When a surface O atom (bonded to 4 Mg, and to C of the adsorbate; 0.3 Å above the adsorbate-free surface's top heavy atom) beside intact adsorbed W(CO)6 on clean MgO(100) (adsorbed at an areal density of 0.71/nm²) is calculated with r2SCAN+rVV10, the minimum O–Mg bond length is 2.11 Å, the maximum bond distance r_max(O–Mg) is 2.36 Å and the substrate–adsorbate bond distance d(O–C) is 1.41 Å.